DFT results

DFT (r2SCAN) predicts that Ru3Si (space group #123) has a bulk modulus of 304 GPa.
DFT (r2SCAN) predicts that Ca4Li2Si4O13 (space group #2) has a bulk modulus of 86 GPa.